Na₂SiTeO₆ in R3, no. 146 by DFT-HSE06 => theoretical minimum vertical gap between the valence and conduction bands 5.40 eV, theoretical band gap with SOC 5.26 eV, theoretical smallest same-k valence-to-conduction gap with SOC 5.40 eV
Cs3Am2Cl8 in P-1 by r2SCAN+rVV10 => m(Am) 6.13 μB
Sr₃Cu₂O₇ in I4/mmm, no. 139 by DFT-r2SCAN => C_abs/V of a small sphere in water (400–700 nm) 51 μm²/μm³, C_abs/V of a small sphere in water (700–1350 nm) 11 μm²/μm³
Fr₂Ga₂As₂O in C2/m, no. 12 by r2SCAN+rVV10 => mean Bader atomic volume of francium 38.4 Å^3, mean Bader atomic volume of gallium 14.8 Å^3, mean Bader atomic volume of arsenic 32.7 Å^3, mean Bader atomic volume of oxygen 16.7 Å^3
UIrS₄ in P2/m, no. 10 by r2SCAN+rVV10 => largest local spin moment inside an integration sphere 1.19 μB
Ca3PdSn3Ge2 in P-62m by DFT-r2SCAN => L* value 78, a* 1, b* (CIELAB color) 1, CIELAB chroma C* 1
C₁₆H₇CuN₉ in P1̄, no. 2 by r2SCAN+rVV10 shifted to the HSE06 gap => n∞ 1.81, ε∞ 3.27, refractive index at a wavelength of 589 nm 1.87, Δn (long-wavelength limit) 0.344, 589 nm birefringence 0.399, direct absorption onset at α = 1 μm⁻¹ 2.66 eV
Fr₂Tl₃Br₅ in C2/m, no. 12 by r2SCAN+rVV10 shifted to the HSE06 gap => refractive index at 589 nm for light polarized along b 1.95, refractive index approximately perpendicular to (001) at a wavelength of 589 nm 2.01, index of refraction at 6° to the a-axis for a wavelength of 589 nm 2.03
FeTaTe₅ in Cmcm, no. 63 by r2SCAN+rVV10 => average volume per atom 27.0 Å³ per atom
Na2YCl5 in Cmcm by r2SCAN+rVV10 => hole effective mass along c 1.2 mₑ, hole eff. mass (b direction) 4.0 mₑ, m*h,a 24 mₑ
H3PO3 in Pna21 by r2SCAN+rVV10 shifted to the HSE06 gap => RI at 589 nm (along a) 1.54, refractive index at 589 nm for light polarized along b 1.56, refractive index n in the crystallographic c direction at λ = 589 nm 1.53
Fr₃NpF₆ in C2/m, no. 12 by r2SCAN+U => magnetic polarization J 0.17 T